Compound  Symmetry  System  Functional  Heat of solution of Mo on Zr's site [eV]  Heat of solution of Mo on Zr's site at saturation [eV]  Change of volume by one atom of Mo on Zr's site [Å³]
Zr2CN  R-3m  dilute Mo impurity  r2SCAN  0.63  0.95  -4.3